Simulation summary

Calculations on an O atom (neighbours Zn at 2.05 Å (which has 4 O), In at 2.06 Å (5 O), In at 2.10 Å (4 O), Zn at 2.16 Å (5 O); 3.43 Å from the defect) at an O vacancy holding one H (charge 0; as H on metal; the missing O was bonded to 2 In and 1 Ga; nearest metals In at 1.9 Å, Ga at 2.0 Å, In at 2.2 Å, Zn at 3.9 Å and Zn at 3.9 Å) in amorphous InGaZnO4 of low density (5.53 g/cm³) with HSE06 on r2SCAN geometries (remark: not checked against measurements; a learned potential made the glass; this form is never the stable one in HSE06) yield an A_iso(¹⁷O) of -43.9 MHz, a ¹⁷O hyperfine coupling Axx (smallest-magnitude principal value) of -33.4 MHz, an oxygen-17 principal hyperfine parameter A of intermediate magnitude of -33.6 MHz and a ¹⁷O hyperfine principal value (largest in magnitude) of -64.8 MHz.